DFT results

1. vapor-phase oxidative addition (OA) step IrCl(CO)₃ + HCl → IrHCl₂(CO)₃: transition-state theory with Eckart tunneling on ωB97M-V//ωB97X-D3(BJ) (remark: this method missed its lab check on rates; may be far slower at low pressure) high-pressure-limit log₁₀(reaction efficiency per collision) at 100 °C -16.3, high-pressure-limit log₁₀(reaction efficiency per collision) at 200 °C -13.8, high-pressure-limit log₁₀(reaction efficiency per collision) at 300 °C -12.1, high-pressure-limit log₁₀(reaction efficiency per collision) at 400 °C -10.9
2. clean Mo(110), reaction Mo(PhEt)2 → C16H19Mo* + H* (by C-H scission; Mo(PhEt)2 = bis(ethylbenzene)molybdenum) at a full inhibitor layer of (dimethylamino)trimethylsilane (bound by SiMe3(NMe2) → SiC5H14N* + ½ H2; 2.0 per nm²), 1.54 nm² cell, gas at 10 Pa: transition-state theory on r2SCAN+rVV10 (remark: not checked against measurements; a structure isn't fully relaxed; an unconfirmed saddle; with estimated vibrations) log10 of the reaction probability per surface collision at 250 °C -8.6
3. gas-phase protolysis RuCp2 + CH3OH → Ru(CH3O)Cp + CpH: transition-state theory with Eckart tunneling on ωB97M-V//ωB97X-D3(BJ) (remark: this method missed its lab check on rates) high-pressure-limit log₁₀(reaction efficiency per collision) at 100 °C -33.3, high-pressure-limit log₁₀(reaction efficiency per collision) at 200 °C -27.0, high-pressure-limit log₁₀(reaction efficiency per collision) at 300 °C -23.0, high-pressure-limit log₁₀(reaction efficiency per collision) at 400 °C -20.2
4. clean Cu(111), reaction C5H7O2* + H2O → Hacac + OH* at a full inhibitor layer of acetylacetone (enol) (bound by Hacac → C5H7O2* + ½ H2; 2.7 per nm²), 1.48 nm² cell, gas at 10 Pa: transition-state theory on rev-vdW-DF2//r2SCAN+rVV10 (remark: r2SCAN+rVV10 missed its lab check on layers' densities and losses; an upper limit; from a constrained structure, not a true saddle; with estimated vibrations) log10 of the reaction probability per surface collision at 250 °C -2.8